shorted capacitor of tetragonal (P42/nmc) Hf0.5Zr0.5O2 (100) between RuAl(110) electrodes, 8 cation planes thick, ordered alloy, clamped to the polar phase's lattice, pseudocubic indices, fourfold axis in the plane along the polar phase's long axis, CsCl-type RuAl strained to fit the film, abrupt single-domain model by RPBE on r2SCAN+rVV10 geometries (remark: the same calculation in HSE06 missed its lab check) → Schottky barrier for electrons, averaged over the two electrodes 1.12 eV, (Φ$_p$,top + Φ$_p$,bottom)/2 3.25 eV
diffusion of the interstitial H along the (103)[010] symmetric tilt grain boundary in C11b WSi2 by RPBE (remark: not checked against measurements) → E$_{segr}$ vs the same defect in bulk WSi$_2$ (<0 = bound) -0.18 eV
WSe$_2$, Se primary knock-on atom (PKA), 2H polytype, bonded to 3 W, 150-atom supercell at 0 K, r2SCAN+rVV10 lattice, recoil along [0.8 -1 0.2 -0.14], 60° off a bond direction, passing 1.5 Å from the Se atom 3.0 Å ahead by r2SCAN molecular dynamics (remark: may be off, as a trajectory didn't conserve energy well) → peak kinetic energy of the most energetic secondary recoil for a primary recoil of 15.7 eV 1.5 eV
amorphous Ti36Al24O40, melt-quenched, atoms at rest by LDA + Kubo-Greenwood on PBEsol geometries (remark: the same calculation in r2SCAN missed its lab check on glasses; the true value may be far higher, owing to localization; its elements have begun to separate, so it may depend on the cell's size; not fully relaxed; a learned potential made the glass) → residual resistivity 376 micro-ohm cm